Within r2SCAN+rVV10, a surface O atom (bonded to H and Si, and to Al of the adsorbate; 0.3 Å below the adsorbate-free surface's top heavy atom) beside intact adsorbed AlCl3 on dehydrated a-SiO<sub>2</sub> surface carrying free OH groups (1.4 per nm²) alongside strained, exposed Si atoms (adsorption density 0.69 nm⁻²) (remark: one small patch, and a learned potential made the glass; the surface is metastable, as it has a lower form; at best metastable, as a reacted form is lower) is found to have an internuclear distance of the oxygen-hydrogen bond of 0.97 Å, an internuclear distance of the oxygen-silicon bond of 1.69 Å and a d(O–Al_ads) of 1.91 Å.